formula	system	functional	remark	Δns in the atomic sphere relative to the same atom without the defect
amorphous InGaZnO4 of low density (4.75 g/cm³)	In atom (with a share of the trapped electrons; neighbours O at 2.13, 2.16, 2.16 and 2.20 Å; nearest metal In at 2.84 Å; 1.89 Å from the defect) at an O vacancy holding one H (charge -1; as H on metal; the missing O was bonded to 3 In; nearest metals In at 1.6 Å, In at 1.9 Å, In at 2.1 Å, Zn at 3.0 Å and Zn at 3.3 Å)	r²SCAN	a learned potential made the glass; it may ionize in a larger cell; metals trap two of the electrons, and in HSE06 such forms are almost never as stable as charge +1	0.08